formula; symmetry; case; theory; remark; result
half-Heusler TiCoAs; -; -; DFT-r2SCAN; without LO-TO splitting; highest phonon wavenumber at q = 0 (without LO–TO splitting) 291 cm⁻¹
NiSe6I2; P-1; -; rVV10; -; ΔHf -0.15 eV per atom
CoCu8; I4/mmm; in the unit cell of CoNi8; PET-OMat-S (machine-learned potential); without LO-TO splitting; highest phonon wavenumber at q = 0 (without LO–TO splitting) 271 cm⁻¹
Ba2IrO4; I4/mmm; -; SG4; -; volume per atom 15.0 Å³/atom